Formula, System, Method, Remark, s-orbital spin population in the atom's PAW sphere [electrons], α minus β p-electron population in the atom's PAW sphere [electrons], on-site d spin population (PAW sphere) [electrons]
amorphous InGaZnO4 (cooled at 270 K/ps), "In atom (neighbours O at 2.11, 2.15, 2.18, 2.29 and 2.55 Å; nearest metal In at 2.83 Å; 4.73 Å from the defect) with the most spin in its sphere at an O vacancy holding one H (charge 0; as H on metal; the missing O was bonded to 1 In, 1 Ga and 1 Zn; nearest metals Zn at 1.4 Å, Ga at 2.0 Å, In at 3.0 Å, In at 3.2 Å and Ga at 3.3 Å)", LAK on r2SCAN geometries, a learned potential made the glass; it may ionize in a larger cell; this form is never the stable one in HSE06, 0.109, 0.074, 0.006